First-principles data

Calculations on the 197Au Mössbauer spectrum of Ag3Au2Ga3 intermetallic (Cmcm) with DFT (r2SCAN) yield a quadrupole splitting (Au) of 1.23 mm/s, a field gradient Vzz (Au) of 10.5 ×10²¹ V/m² and a field gradient's asymmetry (Au) of 0.82.
Calculations on sulvanite-type Cu3VSe4 with HSE06 + spin-orbit coupling yield a undoped Seebeck coefficient with scattering by density of states (900 K) of 926 μV/K.
With DFT (r2SCAN), we obtain for the 197Au Mössbauer spectrum of Pd14AuAl intermetallic (Amm2) a quadrupole splitting (Au) of 1.04 mm/s, a field gradient Vzz (Au) of 9.72 ×10²¹ V/m² and a field gradient's asymmetry (Au) of 0.18.
Calculations on Cu1 F1 S1 (P-1) with DFT (r2SCAN) yield a net magnetic moment of 0.00 μB/atom.
Calculations on Gd2PoS2 (P-3m1) with r²SCAN + spin-orbit coupling yield an orbital moments (spins along [−0.03 −0.05 1], Gd) of 0.024 μB.
With DFT (r2SCAN), we obtain for the 193Ir Mössbauer spectrum of magnesium iridium phosphide (Mg2IrP) (Amm2) a quadrupole splitting (Ir) of -2.75 mm/s, a field gradient Vzz (Ir) of -16.9 ×10²¹ V/m² and a field gradient's asymmetry (Ir) of 0.59.
With r²SCAN + spin-orbit coupling, we obtain for Ti4Co5Ni (P4/mmm) a magnetic anisotropy constant of -0.047 MJ/m³ and a magnetic anisotropy energy of -0.0062 meV per magnetic atom.
Calculations on triple perovskite NaBa3Ir2O9 (P63/mmc) with r²SCAN shifted to the HSE06 gap yield a refractive index at 589 nm of 2.21.
Calculations on cobalt on the magnesium site (Co(Mg)) in magnesium cadmium oxide (Mg5CdO6) (C2/m) (2a (0, 0, 0), allowed μi giving the lowest defect ΔHf) with r²SCAN with HSE06 band edges yield a formation energy with Fermi level in mid gap of 0.23 eV.
With DFT (r2SCAN), we obtain for calcium aluminum nitride (Ca5Al2N4) (Cmce) an electrons per atom (filled shells, Al 3p) of 1.6, a band centre from the Fermi level (filled shells, Al 3p) of -2.84 eV, an electrons per atom (filled shells, N 2p) of 4.7 and a band centre from the Fermi level (filled shells, N 2p) of -2.61 eV.
With r²SCAN+rVV10, we obtain for potassium actinium neptunium telluride (K3AcNp2Te6) (C2/m) an energy above hull of 6 meV/atom.
Calculations on barium dysprosium iron oxide (BaDyFe4O7) (P1) with r²SCAN+U yield a rms displacement along one axis at 298 K (Ba) of 0.110 Å, a rms displacement along one axis at 298 K (Dy) of 0.079 Å, a rms displacement along one axis at 298 K (Fe) of 0.099 Å and a rms displacement along one axis at 298 K (O) of 0.108 Å.